Calculated properties

ordered KHf0.5Zr0.5O3 in Cm | HSE06 | elastic Debye temperature θ_D 415.2 K
YZnPS, two-dimensional structure | HSE06 | ionization energy 6.74 eV
CuIn in C2/m, Hg dopant on an In site (Hg(In)) (next to 6 Cu and 6 In), site fraction 1/15 | HSE06 | electronic density of states near the Fermi level (within about 0.4 eV) 0.198 states/eV per atom
Ga8Al2N4As3P3 in Pm | SevenNet-l3i5 (machine-learned potential) | volume per atom 17.7 Å3/atom
Heusler MnCo2Si, Al dopant on a Co site (Al(Co)), site fraction 1/16 | AM05 | electronic density of states near the Fermi level (within about 0.4 eV) 0.423 states/eV per atom | near-E_F spin polarization 33.45 % | total spin magnetic moment of the cell 39.99 Bohr magnetons | maximum site-projected spin moment 2.994 Bohr magnetons
TlCuZrSe3 in Cmcm, neutral vacancy on the Se sublattice (V(Se)) (4-fold site), 36 atoms per supercell | r2SCAN | theoretical largest E_g near the Fermi energy 0.896 eV | theoretical energy separation between the highest filled and lowest empty states 0.896 eV
(11-20) ZrNbCAs surface in P-3m1, 5.0 Å slab | r2SCAN | surface energy γ 2.24 J m⁻²
(010) ordered Mg0.25Cd0.75S0.25Se0.75 surface in Cm, 8.5 Å slab | PBEsol | conduction band minimum below the vacuum level 4.13 eV